{"compound": "Ca4BiSe2Cl", "space_group": "I4/mmm", "method": "DD-RSH-CAM", "calculated smallest direct gap [eV]": 2.177}
{"compound": "CsRbIrCl4Br2", "space_group": "I-4m2", "system": "(001) in-plane biaxial strain of +3.6%, no out-of-plane cell relaxation", "method": "optB88-vdW", "remark": "doubtful: the smearing may have much effect on the result", "density of states within about 0.2 eV of the Fermi level [states/eV per atom]": 1.253, "largest spin moment on one atom [μB]": 0.000}
{"compound": "CeFe3B2", "space_group": "P6/mmm", "method": "SOGGA", "density of states within about 0.2 eV of the Fermi level [states/eV per atom]": 1.028, "spin polarisation near the Fermi level [%]": -33.16, "largest spin moment on one atom [μB]": 0.246}
{"compound": "NiCr2SnO6", "space_group": "R3", "method": "rigid-ion Morse (force field)", "volume [Å³ per atom]": 10.5}